Simulation summary

Within rSCAN, InNiPdMg [No. 216] is found to have a volume of 15.5 Å^3/atom. AgCo6Ni [No. 123] (at 6 GPa) was studied in PBEsol, where its volume equals 10.9 Å^3/atom.